Calculated properties

Crystal & Space group & System & Theory & Remark & Result & experiment \\
\hline
C8H18N2Te4 & C2/m & at 1 GPa & revTPSS & - & hole mass (harmonic mean over directions) 3.675 m_e & - \\
monoclinic C2Sc & #12 & - & GGA-PBEsol & - & lattice constant a 4.759 Å; lattice constant b 4.676 Å; lattice constant c 5.912 Å; density 3.518 g/cm³; mean distance to the nearest neighbour 1.619 Å; β of the conventional cell 98.19 ° & - \\
CaIrO3-type Al2O3 & - & - & r²SCAN & - & electron effective mass 0.38 electron masses & - \\
rhombohedral Be2S4Se3Zn5 & #160 & - & r²SCAN & - & calculated smallest direct gap 2.564 eV & - \\
tetragonal Au5GeZn4 & #123 & - & r²SCAN & - & density of states within about 0.2 eV of the Fermi level 0.223 states/eV per atom & - \\
monoclinic C2Ge10SiSn3 & #8 & +2.4% uniaxial strain along [010] & GGA-PBEsol & - & volume 21.7 Å³ per atom & - \\
hexagonal AlB3N3Sb & #187 & on the lattice of AlB3N3As & HSE & - & calculated band gap 0.00 eV & - \\
tetragonal CoGaRuV & #99 & - & GGA-PBEsol & - & volume 12.4 Å³ per atom & - \\
tetragonal AlNbO6Sr2 & #123 & - & HSE06@PBE & - & calculated smallest direct gap 3.084 eV & - \\
rhombohedral Li6O6U & #166 & +2% biaxial strain in the (0001) plane & r²SCAN & - & strain normal to the (0001) plane -1.000 % & - \\
tetragonal CaHO2V & #123 & - & r²SCAN & - & volume 10.5 Å³ per atom & - \\
rock-salt KS & - & - & rSCAN & - & calculated band gap 0.00 eV & - \\
Y6ScInN8 & P2/m & -1.5% biaxial strain in the (100) plane & PET-MAD-S 1.6 (machine-learned potential) & - & energy relative to the unstrained cell 6.682 meV/atom; mean in-plane stress, positive in tension -5.273 GPa & - \\
rhombohedral AlCr2O6Sc & #146 & +1.6% uniaxial strain along [0001], other dimensions held & LDA+U & - & calculated band gap 2.40 eV & - \\
hexagonal CNi3 & #182 & +1.5% biaxial strain in the (10-10) plane & DFT-LDA & - & density of states within about 0.2 eV of the Fermi level 0.649 states/eV per atom & - \\
tetragonal CoMo2 & #140 & - & HSE & - & bulk modulus 293 GPa & - \\
cubic GeHfIrMn & #216 & - & MS2 & - & calculated band gap 0.38 eV & - \\
rhombohedral AuK2Rb3Sb2 & #166 & - & GGA-PBEsol & - & calculated smallest direct gap 1.164 eV & - \\
tetragonal Cr3Re4 & #139 & - & r²SCAN & - & volume 13.3 Å³ per atom & - \\
CrMoAs2 & Pmc21 & at 4 GPa & HSE12s & - & volume 14.4 Å³ per atom & - \\
Sr2PbB3P3O15 & C2 & +3% uniaxial strain along [100] & HSE06+BSE & - & binding energy of the lowest direct exciton 1.113 eV; energy of the lowest bright exciton 5.748 eV; refractive index at 589 nm with excitons 1.794 & - \\
hexagonal Co4NiRu & #187 & - & GGA-PBEsol & - & volume 11.0 Å³ per atom & - \\
Hg3Zn3SSe5 & P3m1 & - & HSEsol & - & calculated band gap 0.44 eV & - \\
tetragonal S & #139 & - & HSE06+D3(BJ) & - & density of states within about 0.2 eV of the Fermi level 0.244 states/eV per atom; mean Fermi velocity 11.53 10⁵ m/s; shear modulus (Hill average) 13.53 GPa; Young's modulus (Hill average) 34.66 GPa; elastic constant C11 121.2 GPa; elastic constant C12 -0.11 GPa & S (Fddd): Young's modulus 19.5 GPa; S (orthorhombic, Fddd): shear modulus 5.3 GPa (single crystal, 298 K, isotropic aggregate value) \\
trigonal K6OSe2 & #164 & +1.5% shear strain between [1-100] and [0001] & HSE & - & mean distance to the nearest neighbour 2.754 Å; shortest distance from K to its first shell of neighbours 2.578 Å; longest distance from K to its first shell of neighbours 2.578 Å & - \\
tetragonal AlTaTi2 & #123 & - & EAM (force field) & doubtful: it relaxed to a cell whose proportions differ from the given one's by over 8% & shear modulus (Hill average) 30.99 GPa; Young's modulus (Hill average) 84.00 GPa; elastic constant C11 109.3 GPa; elastic constant C12 84.18 GPa; elastic constant C13 93.10 GPa; elastic constant C33 116.7 GPa & - \\
rhombohedral AgGaTe2 & #160 & - & mBEEF & doubtful: it includes the strain energy of another functional's geometry & energy relative to the P-4m2 order 66.46 meV/atom & - \\
monoclinic Ag4Au5Zn & #10 & +0.5% uniaxial strain along [100] & HSE & - & volume 17.3 Å³ per atom & - \\
Fe3Ni & P2/m & +1% uniaxial strain along [100] & GGA-PBEsol & - & volume 11.1 Å³ per atom & - \\
CdMnSe2 & Cm & -0.8% biaxial strain in the (001) plane & DFT-LDA & - & magnetic moment 0.00 μB per atom & - \\
rhombohedral AuLa2O6Pd & #148 & - & r²SCAN & - & formation energy -2.02 eV per atom & - \\
tetragonal Cd2PbSb4Si & #121 & - & GGA-PBEsol & - & formation energy 0.12 eV per atom & - \\